formula, symmetry, method, E − E(I41/acd) [meV atom⁻¹]
CNa, No. 225, PET-OMat-S (machine-learned potential), 2240